DFT results

Task: estimate the one-shot HSE06 on r2SCAN+rVV10 orbitals and geometries result for a free-standing (111) film of 4 cation layers cut from polar orthorhombic (Pca21) ZrO2 (polar axis c, with 4 H2O taken up on each face and 1 × (H⁺ taken off on the positive face and H⁺ added on the negative face) per 46 Å² cell) (remark: this method missed its lab check; some molecules are loosely bound and turn easily; sensitive to the arrangement of H; the k-mesh can miss a band edge).
Answer: bulk-based ionization potential (IP) of the positive polar face 7.02 eV and IE from the bulk valence band edge (P⁻ face) 6.23 eV

Q: What does r2SCAN+rVV10 give for rutile-phase TiO2 containing 2 Al in place of Ti and 1 vacant O site per 16 formula units (most energetically favorable configuration examined, (100) film with -2% biaxial misfit strain, symmetry Cm) (remark: not checked against measurements; the rutile cell can't hold a distortion that may lower it)?
A: The theoretical band gap is 2.4 eV.

Q: What does HSE06-D3(BJ)//r2SCAN+rVV10 give for the etch step (*O)3Si(OH) + HF(g) + HF(g) → (*O)3SiF + HF(g) + H2O(g) (HF replacing OH, with a second HF as the proton's relay) on amorphous SiO2 with a surface concentration of 1.4 free –OH sites/nm² (initial d(Si-O) = 1.62, 1.64, 1.64, 1.66 Å at the reacting Si, 1.62 Å bond broken, cell area 1.45 nm²) (remark: not checked against measurements; one patch of a glass that a learned potential made; one site of one small amorphous model; other bonds change too; the surface is metastable, as it has a lower form)?
A: The reaction energy ΔEr (free reactants → free products) is -0.38 eV, the ΔE (separated reactants → adsorbed products) is -1.10 eV and the energy cost of releasing both volatile products from the surface into the gas phase is 0.72 eV.

Q: What does transition-state theory on rev-vdW-DF2//r2SCAN+rVV10 give for the reaction H2 → H* + H* on non-crystalline RuO2 skin on Ru(0001) carrying 3.8 OH groups per nm² (native oxide of ruthenium, modelled) (10 Pa gas pressure, 1.57 nm² cell) (remark: r2SCAN+rVV10 missed its lab check on barriers; its electronic state is in doubt; one patch of a glass that a learned potential made; the product can fall back, so it assumes a further step that takes 1 s; with estimated vibrations)?
A: The base-10 logarithm of the per-site net rate in s⁻¹ at 150 °C, assuming no competing reactions is -5.8, the base-10 logarithm of the per-site net rate in s⁻¹ at 250 °C, assuming no competing reactions is -7.0, the base-10 logarithm of the per-site net rate in s⁻¹ at 350 °C, assuming no competing reactions is -7.8 and the base-10 logarithm of the per-site net rate in s⁻¹ at 450 °C, assuming no competing reactions is -8.4.

Task: estimate the ωB97X-D3(BJ) result for the gas-phase abstraction Co(acac)2 + H → Co(CH3C(O)CHC(CH2)O)(acac) + H2 (acac: acetylacetonate).
Answer: activation entropy at 298 K and 1 bar (from separated reactants, quintet path) -87.2 J/(mol K) and zero-point contribution to the activation enthalpy (from separated reactants, quintet path) -6.5 kJ/mol

Q: What does r2SCAN+rVV10 give for the reaction [C5H7O2]* + MoOF4 → F* + [C5H7O2]MoOF3* at a full inhibitor layer of acetylacetone (enol) (bound by Hacac → C5H7O2* + ½ H2; 3.4 per nm²) on bare TiN(100) slab (in-plane cell area 1.78 nm²) (remark: not checked against measurements; its electronic state is in doubt; the adsorbed precursor is ionized, so this holds only at about one per cell)?
A: The ΔE‡ (from the adsorbed state) is 1.46 eV.

Task: estimate the r2SCAN+rVV10 result for a free-standing (100) film of 4 cation layers cut from non-polar orthorhombic (Pbcn) HfO2 (indexed on a 4.9 × 5.7 × 5.2 Å cell, bare) (remark: not checked against measurements).
Answer: mean QTAIM charge of the cations in cation plane 1 from the surface (top and bottom averaged) 2.54 e and mean QTAIM charge of the cations in cation plane 2 from the surface (top and bottom averaged) 2.66 e

Q: What does HSE06 on r2SCAN geometries give for an O atom (bonded to 3 In and 1 Ga; 3.37 Å from the defect) at interstitial H (charge +1; as a hydroxyl; nearest metals Ga at 2.4 Å, Ga at 2.5 Å, In at 2.5 Å, In at 2.6 Å and Ga at 3.1 Å) in amorphous In-Ga oxide (In:Ga = 1:1) (remark: such values missed their lab check; a learned potential made the glass)?
A: The C_Q (e²qQ/h) of ¹⁷O is -3.15 MHz.